{"formula": "Ti₃Ta₂C₄", "sg": "C2/m", "case": "face: (3 1 -2), rich: C", "xc": "r²SCAN", "minimum surface energy among (312̄) terminations at the C-rich end of the chemical potential range [J/m^2]": 2.07, "work function of the energetically preferred (312̄) termination in the carbon-rich limit [eV]": 3.89}